| compound | symmetry | theory | remark | formation energy from the elements [eV atom⁻¹] | experiment |
|---|---|---|---|---|---|
| hexagonal chromium disilicide | - | SevenNet-0 (machine-learned potential) | - | -0.41 | formation enthalpy = -100.5 kJ/mol (hexagonal, 298 K) |
| In2Ga4Se3S3 | Cm | DFT (LDA) | doubtful: it includes the strain energy of another functional's geometry | -0.58 | - |
| half-Heusler lithium zinc phosphide | - | r2SCAN+D3(BJ) | - | -0.67 | - |
| hexagonal Mo3InTe3 | P63/m, hexagonal | DFT-PBEsol | - | -0.23 | - |
| orthorhombic HfSnO4 | Cmmm, orthorhombic | LAK | doubtful: it includes the strain energy of another functional's geometry | -2.98 | - |
| orthorhombic GaAlN2 | Pmn21, orthorhombic | DFT (r2SCAN) | doubtful: it includes the strain energy of another functional's geometry | -1.10 | - |
| t-zirconium oxide | - | vdW-DF | - | -3.62 | ZrO2 (baddeleyite, P21/c): formation enthalpy = -1097.5 kJ/mol (298.15 K) |
| monoclinic Ga4AlP2As3 | Cm, monoclinic | DFT (r2SCAN) | - | -0.52 | - |